Computed values

| Formula | System | Functional | Remark | ⁷¹Ga quadrupolar coupling constant C_Q [MHz] | Electric field gradient asymmetry parameter |
|---|---|---|---|---|---|
| amorphous phase of InGaZnO4 (3 K/ps quench) | Ga atom (bonded to 5 O; 3.49 Å from the defect) at an O vacancy holding one H (charge -1; as H on metal; the missing O was bonded to 3 In; nearest metals In at 1.9 Å, In at 1.9 Å, In at 2.0 Å, Zn at 2.9 Å and Ga at 3.5 Å) | r²SCAN | such values missed their lab check; a learned potential made the glass; metals trap two of the electrons, and in HSE06 such forms are almost never as stable as charge +1; includes a lasting rearrangement of the glass | -21.1 | 0.69 |